DFT results

compound; functional; log10 of the hole concentration in cm⁻³; log₁₀ solid solubility (cm⁻³); chemical-potential supersaturation [eV]
Al-doped 4H-SiC (10^20.5 cm⁻³) grown at 2200 °C with an anion share of 1; HSE06 defect energies in mass action; 19.75; 20.30; 0.206